First-principles data

chlorinated (-111)-oriented slab of monoclinic HfO2 with 9.2 × 10¹⁴ chlorine atoms per cm², ligand transfer Cl* + BBr3 → Br* + BClBr2, which hands Br to a top Hf atom (originally bonded to 4 O and 3 Cl), 1.31 nm² cell
functional: r2SCAN+rVV10
remark: not checked against measurements; includes the strain of a crowded layer
binding energy of the reactant on the surface before reaction (negative if bound): -0.38 eV

N2O adsorbed on H-terminated Si(111), with one H on each top Si atom, coverage 0.87 per nm², intact
functional: ωB97M-V//r2SCAN+rVV10
remark: not checked against measurements; at best metastable, as a reacted form is lower in r2SCAN+rVV10
energy of adsorption, negative when adsorption is favorable: -0.16 eV

the transition state of the gas-phase ligand exchange MoF6 + BCl3 → MoClF5 + BCl2F, singlet path, step 2 of 2
functional: ωB97X-D3(BJ)
interatomic distance R(Mo-F) for the bond cleaved during the reaction: 2.33 Å
Mayer bond order of the Mo–F bond broken in the reaction: 0.27
interatomic distance R(B-Cl) for the bond cleaved during the reaction: 2.15 Å
Mayer bond order of the B–Cl bond broken in the reaction: 0.54
Mo–Cl distance (bond formed in the reaction): 2.45 Å
MBO(Mo–Cl) for the bond formed during the reaction: 0.85

Ta in place of one Nb atom 3.3 Å below the Si-terminated NbSi2(10-12) surface
functional: BEEF-vdW on rescaled rev-vdW-DF2 geometries
remark: the same calculation in rev-vdW-DF2 missed its lab check on pure metals
E_sub (Ta replacing Nb, solid Ta and Nb as references): 0.20 eV
segregation energy relative to the equivalent site 4.1 Å below the surface (negative if this site is favored): -0.01 eV

F-transfer step from adsorbed SiF2 to the Mo(321) surface, SiF2* → SiF* + F*
functional: RPBE//rev-vdW-DF2
remark: not checked against measurements
reaction energy relative to isolated adsorbed species, without coadsorbate interactions: -0.95 eV

H-precovered 4H-SiC(000-1) surface with bilayer steps, bare only where the reaction needs open sites, reaction SiH2Cl* + H* → SiH2* + HCl(g) (elimination from an adsorbed fragment; the group's Cl leaves with the other site's H, and its Si atom bonds to that site) at two neighbouring atoms of a step's edge (Si-SiH2Cl and Si-H), 2.62 nm² cell
functional: ωB97M-V//r2SCAN+rVV10
remark: not checked against measurements
energy of reaction to the separated products: 2.55 eV
reaction energy with products still adsorbed: 2.30 eV
desorption energy of the gas-phase product: 0.24 eV

underdense amorphous InGaZnO4 of density 5.24 g/cm³, O atom (bonded to 2 In and 1 Ga at 1.85 to 2.08 Å), defect-free, quenched sample 6
functional: LAK on r2SCAN geometries
remark: such values missed their lab check; a learned potential made the glass
¹⁷O quadrupole coupling C_Q (eQV_zz/h): 4.13 MHz

the reaction CHNH2* → NH2* + CH* on Al-terminated Al3Ta(110)
functional: RPBE//rev-vdW-DF2
reaction barrier measured from the adsorbed reactant: 0.65 eV

gas-phase ion-pair formation e⁻ + LaMe2 → LaMe⁺ + CH3⁻ + e⁻
functional: B2GP-PLYP-D3(BJ)//ωB97X-D3(BJ)
remark: not checked against measurements
thermochemical threshold at 0 K: 8.00 eV

CHNH2 adsorbed on TiN(100) exposing both N and Ti atoms
functional: r2SCAN+rVV10//rev-vdW-DF2
remark: the same calculation in rev-vdW-DF2 missed its lab check
formation energy w.r.t. CH4(g) + NH3(g) + H2(g): 1.94 eV

ScF3(100) at its fivefold site, reaction Sc(PMe3)* + PMe3(g) → Sc(PMe3)2* at a top Sc atom (originally bonded to 5 F), 1.62 nm² cell
functional: r2SCAN+rVV10
remark: not checked against measurements; a state may be metastable; includes a rearrangement of the surface
energy of reaction for ligand uptake: 0.55 eV

anatase-type TiO2 with Ti-site co-doping by 1 Y and 1 V per 8 formula units, lowest arrangement found, stress-free, space group Cmm2, the ideal anatase cell's axes a ≤ b, single domain at 0 K and fixed strain
functional: DFT (LDA)
remark: the same calculation in r2SCAN+rVV10 missed its lab check; functionals give different space groups; the cell is polar, so this may be a frozen ferroelectric's response
large-signal permittivity along a over ±1 MV/cm: 75.1
induced polarization along the a axis at E = 1 MV/cm: 6.56 μC/cm²
energy storage density at 1 MV/cm along the a axis: 2.88 J/cm³